{"formula": "H-transfer step from adsorbed CH3CHCHCH2 to the Rh(211) surface, CH3CHCHCH2* → CH2CHCHCH2* + H*", "xc": "harmonic transition-state theory on optB88-vdW//rev-vdW-DF2", "remark": "the same calculation in rev-vdW-DF2 missed its lab check on barriers", "log10 of the forward rate constant in s⁻¹ (200 °C)": 10.1, "log10 of the forward rate constant in s⁻¹ (300 °C)": 10.5, "log10 of the forward rate constant in s⁻¹ (400 °C)": 10.8, "log10 of the backward rate constant in s⁻¹ (300 °C, per site at unit coverages)": 7.3}
{"formula": "HCO* → CO* + H* on the Si-terminated NbSi2(10-12) surface", "xc": "harmonic transition-state theory on r2SCAN+rVV10//rev-vdW-DF2", "remark": "the same calculation in rev-vdW-DF2 missed its lab check on barriers; the surface itself rearranges", "log10 of the forward rate constant in s⁻¹ (200 °C)": 1.9, "log10 of the forward rate constant in s⁻¹ (300 °C)": 3.9, "log10 of the forward rate constant in s⁻¹ (400 °C)": 5.4, "log10 of the backward rate constant in s⁻¹ (300 °C, per site at unit coverages)": -0.2}
{"formula": "surface reaction WCl5(ads) + AlH2(ads) → WCl4(ads) + AlH2Cl(ads) on W(110)", "xc": "harmonic transition-state theory on RPBE//rev-vdW-DF2", "remark": "the barrier may be far too high, as the path may not begin at the reactant's lowest pose; only an estimate, as no saddle converged", "log10 of the forward rate constant in s⁻¹ (200 °C, per site at unit coverages)": 3.8, "log10 of the forward rate constant in s⁻¹ (300 °C, per site at unit coverages)": 5.4, "log10 of the forward rate constant in s⁻¹ (400 °C, per site at unit coverages)": 6.6, "log10 of the backward rate constant in s⁻¹ (300 °C, per site at unit coverages)": -3.9}
{"formula": "scission of surface-bound Hf(HBr)(NH2)Br into surface-bound Hf(NH2)Br and HBr on the Hf/N termination of HfN(100)", "xc": "harmonic transition-state theory on optB88-vdW//rev-vdW-DF2", "remark": "the same calculation in rev-vdW-DF2 missed its lab check on barriers; the program warned about an electronic state; freeing the products takes more than this barrier; only an estimate, as no saddle converged; a reactant or product has no intact minimum", "log10 of the forward rate constant in s⁻¹ (200 °C)": 11.4, "log10 of the forward rate constant in s⁻¹ (300 °C)": 11.6, "log10 of the forward rate constant in s⁻¹ (400 °C)": 11.8}